DFT results

Formula  Symmetry  Theory  Result
AlGa2Sc  P4/mmm  r2SCAN  ε1 at 633 nm 7.1; ε2 at 633 nm 44
Ce4GePo3  I4/mmm  r2SCAN+rVV10  NN Ce–Ge separation 3.00 Å; NN Ce–Po separation 3.23 Å
ammonium carbamodithioate (NH4CH2NS2)  Pca21  r2SCAN+rVV10  NN H–N separation 1.01 Å; NN C–N separation 1.33 Å; NN C–S separation 1.72 Å
Pd7Zn3  C2/m  r2SCAN  optical absorption per unit volume of a small spherical particle in water between 400 and 700 nm 18 μm²/μm³; optical absorption per unit volume of a small spherical particle in water between 700 and 1350 nm 4.2 μm²/μm³